| Crystal | Space group | Case | Method | Remark | Result |
|---|---|---|---|---|---|
| beta-Ga2O3 | C2/m | In on Ga's site next to interstitial O, charge -1, spin 1/2, on the Ga site with 6 O at a mean 2.00 Å, about C1 symmetry, nucleus: In with 7 O at 2.10 to 2.29 Å, part of the defect, 2.29 Å from the atom with the most spin | PBEsol on HSE06 geometries | this charge is never the stable one | quadrupolar coupling constant CQ of ¹¹⁵In 122 MHz; net spin within the atom's Voronoi cell -0.003 electrons |
| amorphous gallium-zinc oxide (5:1 Ga:Zn) | - | nearest metal to an H on metal at interstitial H (charge -1) | HSE06 ΔSCF on r2SCAN geometries | not checked against measurements; a learned potential made the glass; without the cell's charged background, about 0.2 eV higher per unit of positive charge; some sites include a lasting rearrangement of the glass; most sites probably have a lower form | minimum Zn 2p core-level shift (CLS) across 6 Zn sites, referenced to the mean Zn binding energy in the defect-free film -0.30 eV; ΔBE(Zn 2p) relative to the Zn mean in the defect-free film (max of 6 Zn sites) 0.62 eV |